Computed values

When Mg2TiGeO6 [R3, No. 146] (biaxially strained by -3% in the (0001) plane, cell otherwise fixed) is calculated with GGA-PBE (remark: doubtful: the differences between the cells may be largely numerical noise or rounding), the reciprocal of the direction-averaged inverse hole effective mass is 1.348 m₀. When InSb (indium antimonide) is calculated with PBE0, the calculated minimum direct band gap is 0.719 eV. Measurements on InSb (F-43m) find a band gap of 0.18 eV (cubic, 300 K).